{"formula": "reaction Rh(EtCp)(chd)* → Rh(EtCp)* + chd* on Rh(111) precovered with 7.6 O per nm²", "case": "1.57 nm² cell, chd: 1,3-cyclohexadiene", "xc": "harmonic transition-state theory on rev-vdW-DF2", "remark": "this method missed its lab check on clean surfaces' barriers; the layer has a lower arrangement that the search missed; counts from the reactant's rearranged layer; the top may be too high, as its layer is in a higher form than the reactant's; the search may have missed a lower arrangement of the layer; any barrier to entering the layer is left out; DFT didn't follow the whole path; may be too fast, as any rise to the separated fragments isn't counted", "log10 of the probability of reaction per impinging gas molecule at 300 °C, provided the layer does not block it": -3.0}
{"formula": "scission of surface-bound HCOOH into surface-bound HCO and OH on Mo(321) predosed with F to 10.8 atoms/nm²", "case": "1.11 nm² of surface per periodic cell", "xc": "harmonic transition-state theory on optB88-vdW//rev-vdW-DF2", "remark": "the same calculation in rev-vdW-DF2 missed its lab check on clean surfaces' barriers; any barrier to entering the layer is left out", "log10 of the probability of reaction per impinging gas molecule at 300 °C, provided the layer does not block it": -3.2}
{"formula": "reaction SiH3N(CH3)2* → N(CH3)2* + SiH3* on Ni/Si-terminated NiSi(111) precovered with 1.9 (EtCp) per nm²", "case": "1.54 nm² of surface per periodic cell", "xc": "harmonic transition-state theory on r2SCAN+rVV10//rev-vdW-DF2", "remark": "the same calculation in rev-vdW-DF2 missed its lab check on clean surfaces' barriers; any barrier to entering the layer is left out; may be too fast, as any rise to the separated fragments isn't counted", "log10 of the probability of reaction per impinging gas molecule at 300 °C, provided the layer does not block it": -1.1}
{"formula": "the reaction SiH2I2* → SiHI2* + H* on Si-terminated tetragonal MoSi2(112) precovered with 5.6 I per nm²", "case": "1.24 nm² cell", "xc": "harmonic transition-state theory on rev-vdW-DF2", "remark": "this method missed its lab check on clean surfaces' barriers; the barrier may be far too high, as the path may not begin at the reactant's lowest pose; the surface itself rearranges; the layer rearranges into a higher form than its reference, and a lower one may exist; the search may have missed a lower arrangement of the layer", "log10 of the probability of reaction per impinging gas molecule at 300 °C, provided the layer does not block it": -12.1}
{"formula": "reaction chd* → cyclo[CH2CHCHCHCHCH]* + H* on Ru(0001) precovered with 1.9 (Cp) per nm²", "case": "1.59 nm² cell, chd: 1,3-cyclohexadiene", "xc": "harmonic transition-state theory on r2SCAN+rVV10//rev-vdW-DF2", "remark": "the same calculation in rev-vdW-DF2 missed its lab check on clean surfaces' barriers; any barrier to entering the layer is left out; may be too fast, as any rise to the separated fragments isn't counted", "log10 of the probability of reaction per impinging gas molecule at 300 °C, provided the layer does not block it": 0.0}
{"formula": "reaction Co(tmeda)Cl2* → Co(tmeda)Cl* + Cl* on Si-terminated CoSi2(111) precovered with 8.1 Cl per nm²", "case": "1.49 nm² cell, tmeda: tetramethylethylenediamine", "xc": "harmonic transition-state theory on optB88-vdW//rev-vdW-DF2", "remark": "the same calculation in rev-vdW-DF2 missed its lab check on clean surfaces' barriers; the barrier may be far too high, as the path may not begin at the reactant's lowest pose; the surface itself rearranges; only an estimate, as no saddle converged; may be too fast, as any rise to the separated fragments isn't counted", "log10 of the probability of reaction per impinging gas molecule at 300 °C, provided the layer does not block it": -13.8}
{"formula": "surface reaction NbF5* → NbF4* + F* over Si-terminated NbSi2(10-12) with a preadsorbed F density of 13.7 per nm²", "case": "1.53 nm² of surface per periodic cell", "xc": "harmonic transition-state theory on RPBE//rev-vdW-DF2", "remark": "the surface itself rearranges; the layer rearranges into a higher form than its reference, and a lower one may exist; may include a further rebuilding of the surface; no saddle, and the path may rise further; may be too fast, as any rise to the separated fragments isn't counted", "log10 of the probability of reaction per impinging gas molecule at 300 °C, provided the layer does not block it": -47.1}
{"formula": "reaction Ir(Me-amd)(CO)2* → Ir(Me-amd)(CO)* + CO* on Ir(111) precovered with 7.4 Si per nm²", "case": "1.61 nm² cell, Me-amd: N,N'-dimethylacetamidinate", "xc": "harmonic transition-state theory on optB88-vdW//rev-vdW-DF2", "remark": "the same calculation in rev-vdW-DF2 missed its lab check on clean surfaces' barriers; the barrier may be far too high, as the path may not begin at the reactant's lowest pose; may be too fast, as any rise to the separated fragments isn't counted", "log10 of the reaction probability per gas-surface collision at 300 °C": 0.0}
{"formula": "Al(CH3)2Cl_ad → Al(CH3)Cl_ad + CH3_ad on F-precovered RuAl(100) (Al-term., 13.0 F_ad/nm²)", "case": "1.07 nm² of surface per periodic cell", "xc": "harmonic transition-state theory on RPBE//rev-vdW-DF2", "remark": "the barrier may be too high, as the path starts above the reactants' lowest state; the surface itself rearranges; the layer rearranges into a higher form than its reference, and a lower one may exist; any barrier to entering the layer is left out; may be too fast, as any rise to the separated fragments isn't counted", "log10 of the probability of reaction per impinging gas molecule at 300 °C, provided the layer does not block it": -11.4}
{"formula": "WOF4* dissociation into WOF3* and F* on the Si-terminated (112) surface of tetragonal WSi2 with 7.2 preadsorbed H atoms per nm²", "case": "1.24 nm² of surface per periodic cell", "xc": "harmonic transition-state theory on optB88-vdW//rev-vdW-DF2", "remark": "the same calculation in rev-vdW-DF2 missed its lab check on clean surfaces' barriers; the barrier may be too high, as the path starts above the reactants' lowest state; the layer rearranges into a higher form than its reference, and a lower one may exist; any barrier to entering the layer is left out; may be too fast, as any rise to the separated fragments isn't counted", "log10 of the probability of reaction per impinging gas molecule at 300 °C, provided the layer does not block it": -4.8}
{"formula": "dissociation of adsorbed SiF3N(CH3)2 into adsorbed SiF2N(CH3)2 and an adsorbed F atom on Si-terminated PtSi(011) (axes b < a < c)", "xc": "harmonic transition-state theory on optB88-vdW//rev-vdW-DF2", "remark": "the same calculation in rev-vdW-DF2 missed its lab check on barriers", "log10 of the reaction probability per gas-surface collision at 300 °C": -2.6}